When the (111) face of cubic CdF$_2$ (15.8 Å film) is calculated with PET-MAD-S 1.6 (machine-learned potential), the surface energy per unit area is 0.51 J/m².
We ran revPBE on the (110) surface of B2 NiAl (space group Pm-3m) (12.3 Å film) (remark: doubtful: it includes the strain energy of another functional's geometry) and found that its surface energy per unit area is 1.45 J/m².